Calculated properties

compound, symmetry, system, method, remark, result
Al2O6PbTi (001) surface, "C2/c, no. 15", film 8.3 angstroms in thickness, HSE06 hybrid DFT, -, surface energy 1.02 J m-2
Cu3Ni3S8, "R-3m, no. 166", "Li atom occupying a Cu lattice site (Li_Cu) (6-fold site), 1-in-6 replacement", optPBE-vdW, doubtful: it includes the strain energy of another functional's geometry, substitution energy -1.04 eV
Na3AuO2, P42/mnm, "(100) surface, 9.7 Å film", r2SCAN+D3(BJ)-ATM, -, EA 1.89 eV
CdInSbSe (11-20) surface, "R3m, no. 160", film 13.4 angstroms in thickness, HSE06 hybrid DFT, -, calculated E_g 1.34 eV
La4CuZn, P4/mmm, "neutral La-on-Cu antisite, 24-atom cell", DFT (PBEsol), -, electronic density of states near the Fermi level (within about 0.4 eV) 1.105 states/eV per atom
ordered Hf0.5Zr0.5I1.5Br0.5Cl, "P1, no. 1", -, DFT-LDA, doubtful: it includes the strain energy of another functional's geometry, enthalpy of mixing ΔH_mix from the C2 end members HfZrI4Cl2 and HfZrBr4Cl2 4.959 meV/atom
C2CrFeNa6O14Si2, "Pm, no. 6", -, r2SCAN+rVV10, not the ground state, enthalpy of formation -2.24 eV/atom
Sc2SiSe, R-3m, "(11-20) surface, 11.3 Å film", DFT-LDA, doubtful: it includes the strain energy of another functional's geometry, surface energy 1.50 J m-2
CdPb3S4, "Imm2, no. 44", "Ag atom occupying a Pb lattice site (Ag_Pb) (5-fold site), 1-in-9 replacement", rVV10, -, substitution energy 1.49 eV
RuZr5, "P4/mmm, no. 123", -, HSE06 hybrid DFT, -, electronic density of states near the Fermi level (within about 0.4 eV) 0.859 states/eV per atom
Sc3Te4, "Cmmm, no. 65", "La atom occupying a Sc lattice site (La_Sc) (site 1 of 2), 1-in-12 replacement", HSE06 hybrid DFT, -, substitution energy -0.24 eV
NbPd2 (010) surface, "Immm, no. 71", film 11.7 angstroms in thickness, TASK, -, electronic density of states near the Fermi level (within about 0.2 eV) 0.735 states/eV per atom
Hf2Ir9Zr, "P4/mmm, no. 123", "Na atom occupying a Hf lattice site (Na_Hf), 1-in-4 replacement", SOGGA, -, electronic density of states near the Fermi level (within about 0.4 eV) 0.825 states/eV per atom
Al2NiO4, "I4_1/amd, no. 141", "Sn atom occupying a Ni lattice site (Sn_Ni), 1-in-4 replacement", MS-B86bl, -, electronic density of states near the Fermi level (within about 0.4 eV) 0.249 states/eV per atom; spin polarization P close to the Fermi level -72.86 %; total magnetization of the cell 4.658 μB; largest on-site spin moment 1.480 μB
Ca6O8Ti, "Fm-3m, no. 225", "neutral O-site vacancy (V_O) (5-fold site), 30-atom host supercell", DFT (PBEsol), -, maximum host-atom displacement 0.100 Å
Al3Ga2SnSr5, "P-6m2, no. 187", "Si atom occupying a Ga lattice site (Si_Ga), 1-in-6 replacement", DFT (PBEsol), -, electronic density of states near the Fermi level (within about 0.4 eV) 0.354 states/eV per atom
Mg2Rh2Zn, "P4/mbm, no. 127", -, DFT (PBEsol), -, lowest zone-centre optic mode frequency (negative when imaginary) 77.85 1/cm
Pd8Zr, "Immm, no. 71", -, HSE06 hybrid DFT, -, calculated E_g 0.00 eV
InSbSe3, -, freestanding sheet, DFT-LDA, -, E_vac − E_VBM 5.38 eV
AlCo3CuTa, "R3m, no. 160", -, PET-OMat-S (machine-learned potential), -, cell volume per atom 12.5 A^3/atom
Co8Ta (110) surface, "I4/mmm, no. 139", film 10.6 angstroms in thickness, HSEsol, -, electron work function 4.37 eV
AsBaNiPV, "C222_1, no. 20", -, PBEsol+DMFT, -, calculated E_g 0.00 eV
Co2NbPt, "P4/mmm, no. 123", "neutral Nb antisite on the Pt site (Nb_Pt), relative to the pure elements, supercell of 32 atoms", DFT (PBEsol), -, E_f 1.75 eV
Ca2O6PbSn (010) surface, "P2_1/c, no. 14", film 5.8 angstroms in thickness, DFT (PBEsol), -, E_vac − E_VBM 5.78 eV